Calculated properties

crystal & system & method & remark & ZPE contribution to E$_a$ (from the adsorbed state) [eV] & vibrational zero-point contribution to the adsorption energy ΔE$_{ads}$ in the pre-reaction complex [eV] \\
\hline
α-cristobalite SiO$_2$(101) with a single-silanol density of 4.9 nm⁻² & reaction O-W(NtBu)2(NMe2)* + H → O-W(NtBu)2* + HNMe2 (ligand's removal by a hydrogen atom; following O-H* + W(NtBu)2(NMe2)2 → O-W(NtBu)2(NMe2)* + HNMe2; the grafted W is bonded to one O of the surface), 1.63 nm² supercell & r2SCAN+rVV10 & the surface has already gained unpaired spins & -0.02 & 0.16 \\